Task: estimate the r²SCAN on HSE06 geometries result for La on Zr's site next to Nb on Zr's site in monoclinic ZrO2 (P21/c) (charge +1, spin 1/2, about C1 symmetry, nucleus: Zr with 7 O at 2.03 to 2.26 Å, 2.26 Å from the atom with the most spin) (remark: a lower, rearranged state exists; the isotropic part is numerically unsure by about 3 MHz; the isotropic part lacks core polarization; in a test radical the isotropic part was over 25% off the all-electron value).
Answer: a_iso(⁹¹Zr) 4.58 MHz

Task: estimate the DD-PBE0 on HSE06 geometries result for the N-Y pair (NO–YZr) in HfZrO4 (HZO) (Pc) (polar orthorhombic phase, Hf and Zr in alternate (001) planes, charge +1, spin 1/2, on the O site with 2 Hf and 1 Zr at a mean 2.11 Å, about C1 symmetry, nucleus: Zr with 7 O at 1.99 to 2.26 Å, 2.99 Å from the atom with the most spin) (remark: the isotropic part is numerically unsure by about 3 MHz; the isotropic part lacks core polarization).
Answer: a_iso(⁹¹Zr) -5.96 MHz